Simulation summary

compound, symmetry, case, functional, result
Cd4ZnSe5, R-3m, -, r2SCAN meta-GGA, lattice constant a 3.966 Å; lattice constant c 48.84 Å; density 6.813 g/cm³; mean distance to the nearest neighbour 2.795 Å
Rb2NbBr2I4, C2/m, uniaxial strain ε = +0.5% along [100], r2SCAN meta-GGA, density of states within about 0.2 eV of the Fermi level 1.008 states/eV per atom